Calculations on Cs3AlO3 (P21/c) with r2SCAN yield a rms displacement at 298 K (Cs, a) of 0.155 Å, a rms displacement at 298 K (Cs, b) of 0.165 Å, a rms displacement at 298 K (Cs, c) of 0.153 Å, a rms displacement at 298 K (Al, a) of 0.107 Å, a rms displacement at 298 K (Al, b) of 0.131 Å and a rms displacement at 298 K (Al, c) of 0.110 Å. Calculations on Sr2FeF7 (P21/c) with r2SCAN+U yield a rms displacement at 298 K (F, a) of 0.115 Å, a rms displacement at 298 K (F, b) of 0.108 Å and a rms displacement at 298 K (F, c) of 0.106 Å. With r2SCAN+U, we obtain for Zn₂FeAl₃O₈ (zinc iron aluminum oxide) (R-3m, rhombohedral) a rms displacement at 298 K (O, c) of 0.064 Å and a rms displacement at 298 K (O, perpendicular to c) of 0.063 Å. Calculations on wolframite-type InNbO₄ with r2SCAN yield a rms displacement at 298 K (O, a) of 0.079 Å, a rms displacement at 298 K (O, b) of 0.080 Å and a rms displacement at 298 K (O, c) of 0.078 Å. Calculations on Al₇BN₈ (Cm, monoclinic) with r2SCAN yield a rms displacement at 298 K (N, a) of 0.058 Å, a rms displacement at 298 K (N, b) of 0.058 Å and a rms displacement at 298 K (N, c) of 0.058 Å. Calculations on Na₂CrTi₂Se₆ (sodium chromium titanium selenide) (P-1, triclinic) with r2SCAN yield a rms displacement at 298 K (Ti, a) of 0.110 Å, a rms displacement at 298 K (Ti, b) of 0.099 Å, a rms displacement at 298 K (Ti, c) of 0.113 Å, a rms displacement at 298 K (Se, a) of 0.093 Å, a rms displacement at 298 K (Se, b) of 0.094 Å and a rms displacement at 298 K (Se, c) of 0.102 Å. With r2SCAN+rVV10, we obtain for VO(AsO4) (P21/c) a rms displacement at 298 K (O, a) of 0.094 Å, a rms displacement at 298 K (O, b) of 0.103 Å and a rms displacement at 298 K (O, c) of 0.093 Å. With r2SCAN, we obtain for BaNb₈O₁₄ (barium niobium oxide) (Pbam, orthorhombic) a rms displacement at 298 K (Ba, a) of 0.074 Å, a rms displacement at 298 K (Ba, b) of 0.078 Å, a rms displacement at 298 K (Ba, c) of 0.082 Å, a rms displacement at 298 K (Nb, a) of 0.055 Å, a rms displacement at 298 K (Nb, b) of 0.052 Å and a rms displacement at 298 K (Nb, c) of 0.051 Å.